| compound | symmetry | theory | remark | E_f [eV atom⁻¹] | experimental value |
|---|---|---|---|---|---|
| GaGeNaSe₄ | I-4 | vdW-DF3-opt2 | - | -0.59 | - |
| CdSiSr | P6₃/mmc | SCAN | doubtful: it includes the strain energy of another functional's geometry | -0.43 | - |
| GeNbSi₃W | P4/mmm | HSE | - | -0.36 | - |
| Al₂GeO₅ | Cmcm | r²SCAN | - | -2.71 | - |
| GeKMg₃P₄Rb | P2 | PBEsol+D3(BJ) | - | -0.52 | - |
| Co₂PdPtSi₂ | P4mm | vdW-DF-cx | - | -0.57 | - |
| RuTi₂Zr | P4mm | HSE | - | -0.37 | - |
| AgScZr₂ | P4mm | r²SCAN | - | -0.09 | - |
| MgRuY₂ | P4/mmm | revTPSS | - | -0.24 | - |
| ZrNbP2 | R3m | MACE-MPA-0 (machine-learned potential) | - | -1.08 | - |
| O₃Ra₂Rb₂ | C2/m | DFT-LDA | - | -2.02 | - |
| Pt3TeS3Se2 | Cm | DFT-LDA | - | -0.44 | - |
| Zn2TiPbO6 | R3 | SevenNet-l3i5+D3(BJ) (machine-learned potential) | - | -1.73 | - |
| Al₂InN₄Sc | C2/m | vdW-DF-cx | doubtful: it includes the strain energy of another functional's geometry | -1.31 | - |
| Cs₃F₂H | P-3m1 | rev-vdW-DF2 | - | -1.92 | - |
| Zr6In3C2As | Cm | optB86b-vdW | doubtful: it includes the strain energy of another functional's geometry | -0.67 | - |
| NaTl2TaO4 | Cm | N12 | - | -1.81 | - |
| HfLi₄S₄ | I-42m | SevenNet-l3i5 (machine-learned potential) | - | -1.37 | - |
| BrClH₄O₂V | Cm | HSE | not the ground state | -1.31 | - |
| HfN₂Ta | P6₃/mmc | PBEsol+SOC | doubtful: it includes the strain energy of another functional's geometry | -1.54 | - |
| As₃NSc₄ | Pm-3m | revTPSS | doubtful: it includes the strain energy of another functional's geometry | -1.26 | - |
| CsGeS₂Te | P1 | HSE | - | -0.64 | - |
| beta-O₇P₂Zn₂ | - | GAM | - | -1.87 | O7P2Zn2 (C2/c): formation enthalpy -600 kcal/mol (single crystal, 298.15 K) |
| WSn3S5Se3 | Pm | r2SCAN+rVV10 | - | -0.49 | - |
| NbS | P-6m2 | DFT-LDA | - | -1.23 | - |
| Pb2Hg2S3Se | R-3m | mBEEF | doubtful: it includes the strain energy of another functional's geometry | -0.21 | - |
| Cu₂Pb₃Se₂Te₃ | R3m | r²SCAN | - | -0.26 | - |
| Ni₂Si₂V | P4/mbm | PET-OMat-S (machine-learned potential) | - | -0.44 | - |
| Pd2P4SO11 | P2 | HSE | - | -1.67 | - |
| InN₂Ti₄Zn | P-6m2 | GGA-PBEsol | - | -1.18 | - |
| CaN₆ | Fddd | SG4 | - | -0.19 | formation enthalpy 3.5 kcal/mol (298 K) |
| Pb3SeTe2 | P-3m1 | PET-OMAD-S (machine-learned potential) | - | -0.42 | - |